Computed values

Q: What does r²SCAN give for the Sb_Ge defect (site 1 of 4) in Ge4Si5C3 (P3m1) (1 of 12 replaced)?
A: The density of states within about 0.4 eV of the Fermi level is 0.117 states/eV per atom.

Q: What does LDA give for a (0 1 0)-oriented CaCuIn2 surface (Cmcm) (10.6 Å thick)?
A: The work function is 2.76 eV.

Q: What does MS-B86bl give for VSe (Pnma)?
A: The reflectance at 589 nm is 46.82 %, the refractive index at 589 nm is 3.357, the extinction coefficient at 589 nm is 2.503, the refractive index at 193 nm is 1.753 and the extinction coefficient at 193 nm is 2.330.

Q: What does PBEsol+DMFT give for the W_Mo defect in VTaMo2O10 (P4mm) (1 of 4 replaced)?
A: The largest lasting moment of a d shell in the paramagnet is 0.757 μB and the largest instantaneous moment of a d shell is 1.661 μB.

Task: estimate the r2SCAN+D3(BJ) result for the Si_Se defect in cinnabar-type mercury selenide (8.33% Si doping).
Answer: lattice constant a 4.286 Å, lattice constant c 9.675 Å, mean distance from the doped site to its 2 nearest neighbours 2.462 Å and change in volume per atom -1.969 %

Q: What does HSE06 give for Pd3C (R-3c)?
A: The density of states within about 0.4 eV of the Fermi level is 0.294 states/eV per atom.

Task: estimate the PBEsol+DMFT result for MnZn12 (Im-3).
Answer: largest lasting moment of a d shell in the paramagnet 2.523 μB and largest instantaneous moment of a d shell 2.905 μB

Q: What does r2SCAN+D3(BJ) give for Ru substituting for W in Ba2WO5 (Pnma) (1 in 4)?
A: The net spin moment of the cell is 2 μB and the largest spin moment on one atom is 1.048 μB.

Q: What does LDA give for a (10-10)-oriented Sc4PdNi3 surface (R-3m) (5.2 Å thick)?
A: The work function is 2.89 eV.

Task: estimate the GGA-PBEsol result for the neutral V_Ta defect (site 2 of 2) in ordered Ta0.625Nb0.375C (P4/mmm) (supercell size: 32 atoms, reference: pure elements) (remark: doubtful).
Answer: formation energy 4.68 eV

Task: estimate the LDA result for the (11-20) surface of Ag3Cu (P-6m2) (5.6 Å film).
Answer: density of states within about 0.2 eV of the Fermi level 0.385 states/eV per atom

Task: estimate the HSE06 result for the neutral Ir_Mg defect (next to 1 Cu, 2 Ir, 5 La and 4 Mg) in Mg4La2IrCu (Amm2) (supercell size: 24 atoms, reference: pure elements) (remark: doubtful: it includes the strain energy of another functional's geometry).
Answer: formation energy 0.27 eV